Calculated properties

Within transition-state theory on rev-vdW-DF2//r²SCAN+rVV10, trihydrido(trimethylamine)aluminium adsorbed on methylated a-SiO$_2$ representing SiOCH, with surface densities of 2.8 nm⁻² for Si-CH$_3$ and 1.4 nm⁻² for OH (in-plane cell area 1.45 nm², pressure of the gas 10 Pa) (remark: not checked against measurements; one patch of a glass that a learned potential made; the slab may have a lower form) is found to have a lg θ$_{eq}$ for molecular adsorption at 250 °C, with no reactions considered of -6.0.
Within transition-state theory on optB88-vdW//r²SCAN+rVV10, tetrakis(dimethylamido)hafnium adsorbed on a full inhibitor layer of isopropanol (bound by iPrOH → C3H7O* + ½ H2; 3.8 per nm²) on clean Ru(0001) surface (in-plane cell area 1.57 nm², pressure of the gas 10 Pa) (remark: not checked against measurements; with estimated vibrations) is found to have a lg θ$_{eq}$ for molecular adsorption at 250 °C, with no reactions considered of -8.6.
MoOCl4 adsorbed on a full inhibitor layer of butylphosphonic acid (bound by BuPO3H2 + OH* → PC4H10O3* + H2O; 5.4 per nm²), less one molecule per cell, on OH-terminated amorphous Al$_2$O$_3$ (7.2 OH nm⁻²) (in-plane cell area 1.11 nm², pressure of the gas 10 Pa) was studied in transition-state theory on optB88-vdW//r²SCAN+rVV10 (remark: not checked against measurements; one patch of a glass that a learned potential made; the reference layer relaxed to a lower form; the slab has a lower form; with estimated vibrations), where its lg θ$_{eq}$ for molecular adsorption at 400 °C, with no reactions considered equals -5.3.
Within transition-state theory on ωB97M-V//r²SCAN+rVV10, p-toluidine adsorbed on amorphous Si$_3$N$_4$ surface with 4.3 NH$_2$ nm⁻² and 4.3 NH nm⁻² (in-plane cell area 1.16 nm², pressure of the gas 10 Pa) (remark: not checked against measurements; one patch of a glass that a learned potential made; the slab has a lower form) is found to have a lg θ$_{eq}$ for molecular adsorption at 250 °C, with no reactions considered of -5.6.
Tricarbonyl(trimethylenemethane)ruthenium adsorbed on a full inhibitor layer of acetic acid (bound by AcOH → C2H3O2* + ½ H2; 7.4 per nm²) on clean W(110) surface (in-plane cell area 1.48 nm², pressure of the gas 10 Pa) was studied in transition-state theory on r²SCAN+rVV10 (remark: not checked against measurements; with estimated vibrations), where its lg θ$_{eq}$ for molecular adsorption at 250 °C, with no reactions considered equals -10.7.